Calculated properties

Crystal, Symmetry, Method, Result
HfZrZn2Cu2Al2, P-4m2, PET-OMAD-S (machine-learned potential), GH 30.70 GPa; Hill-averaged Young's modulus 84.67 GPa; elastic tensor component C11 174.4 GPa; elastic tensor component C12 68.05 GPa; elastic tensor component C13 107.7 GPa; elastic tensor component C33 135.4 GPa
NiIn2, Fm-3m, SevenNet-0 (machine-learned potential), GH 19.32 GPa; Hill-averaged Young's modulus 53.34 GPa; elastic tensor component C11 105.4 GPa; elastic tensor component C12 58.91 GPa; elastic tensor component C44 17.07 GPa; Hill-averaged Poisson ratio 0.381
SrSb2SnO6, R3, GGA-PBEsol, GH 18.50 GPa; Hill-averaged Young's modulus 45.37 GPa; elastic tensor component C11 97.72 GPa; elastic tensor component C12 58.34 GPa; elastic tensor component C13 4.62 GPa; elastic tensor component C33 18.76 GPa
In3Ga2B2Bi7, R3m, PET-OMAD-S (machine-learned potential), GH 14.38 GPa; Hill-averaged Young's modulus 38.78 GPa; elastic tensor component C11 56.75 GPa; elastic tensor component C12 30.37 GPa; elastic tensor component C13 32.54 GPa; elastic tensor component C33 85.44 GPa
Sc2In2GaN5, R-3m, PET-OMAD-S (machine-learned potential), GH 89.79 GPa; Hill-averaged Young's modulus 232.9 GPa; elastic tensor component C11 353.2 GPa; elastic tensor component C12 137.4 GPa; elastic tensor component C13 94.84 GPa; elastic tensor component C33 359.9 GPa
MgLuCuP2, P3m1, PET-MAD-S 1.6 (machine-learned potential), GH 44.99 GPa; Hill-averaged Young's modulus 111.0 GPa; elastic tensor component C11 166.6 GPa; elastic tensor component C12 47.94 GPa; elastic tensor component C13 43.12 GPa; elastic tensor component C33 74.58 GPa
BaLaZnNbO6, P1, r²SCAN, GH 60.07 GPa; Hill-averaged Young's modulus 158.5 GPa; Hill-averaged Poisson ratio 0.319; longitudinal acoustic velocity (polycrystalline average) 5.835 km s⁻¹; transverse sound velocity vt of the polycrystalline aggregate 3.006 km s⁻¹
CdHgZnSe3, P3m1, GGA-PBEsol, GH 17.24 GPa; Hill-averaged Young's modulus 46.83 GPa; elastic tensor component C11 79.56 GPa; elastic tensor component C12 40.97 GPa; elastic tensor component C13 39.68 GPa; elastic tensor component C33 95.75 GPa
YSc4InN6, P3m1, PET-OMAD-S (machine-learned potential), GH 129.2 GPa; Hill-averaged Young's modulus 316.2 GPa; elastic tensor component C11 379.5 GPa; elastic tensor component C12 102.7 GPa; elastic tensor component C13 93.74 GPa; elastic tensor component C33 377.6 GPa
YSc2AlN4, Pmmm, GGA-PBEsol, GH 138.9 GPa; Hill-averaged Young's modulus 339.6 GPa; Hill-averaged Poisson ratio 0.223; longitudinal acoustic velocity (polycrystalline average) 9.004 km s⁻¹; transverse sound velocity vt of the polycrystalline aggregate 5.378 km s⁻¹
TaRhRu, P63/mmc, PET-OMat-S (machine-learned potential), GH 76.74 GPa; Hill-averaged Young's modulus 208.5 GPa; elastic tensor component C11 396.4 GPa; elastic tensor component C12 232.8 GPa; elastic tensor component C13 114.8 GPa; elastic tensor component C33 493.2 GPa
AgCd2GaO4, Pmn21, GGA-PBEsol, GH 16.59 GPa; Hill-averaged Young's modulus 47.15 GPa; Hill-averaged Poisson ratio 0.421; longitudinal acoustic velocity (polycrystalline average) 4.298 km s⁻¹; transverse sound velocity vt of the polycrystalline aggregate 1.589 km s⁻¹; Debye temperature ΘD from the average sound velocity 219.1 K
LiBiS, P21/m, vdW-DF3-opt2, GH 14.16 GPa; Hill-averaged Young's modulus 35.80 GPa; Hill-averaged Poisson ratio 0.264; longitudinal acoustic velocity (polycrystalline average) 2.797 km s⁻¹; transverse sound velocity vt of the polycrystalline aggregate 1.584 km s⁻¹; Debye temperature ΘD from the average sound velocity 181.0 K
YRhBC, P4/nmm, PET-OMat-S (machine-learned potential), GH 61.95 GPa; Hill-averaged Young's modulus 165.1 GPa; elastic tensor component C11 232.4 GPa; elastic tensor component C12 126.7 GPa; elastic tensor component C13 118.0 GPa; elastic tensor component C33 292.0 GPa
VCrIr3Mn3, P-6m2, MACE-MPA-0 (machine-learned potential), GH 106.1 GPa; Hill-averaged Young's modulus 267.4 GPa; elastic tensor component C11 344.5 GPa; elastic tensor component C12 109.5 GPa; elastic tensor component C13 97.63 GPa; elastic tensor component C33 375.9 GPa
InGa3Sb4, P-43m, SG4, GH 24.79 GPa; Hill-averaged Young's modulus 63.67 GPa; elastic tensor component C11 72.92 GPa; elastic tensor component C12 37.26 GPa; elastic tensor component C44 30.92 GPa; Hill-averaged Poisson ratio 0.284